Computed values

We ran r2SCAN+rVV10 on an isolated S adatom on the bare TiN(100) surface (remark: the program warned about an electronic state) and found that its nearest-neighbor Ti distance at the lowest-energy site is 2.13 angstrom, its height h at the preferred adsorption site, above the top atom of the clean surface is 2.53 angstrom, its Bader charge q in the most favorable site is -0.89 e and its adatom spin moment magnitude (Hirshfeld) at the preferred adsorption site is 0.00 Bohr magnetons.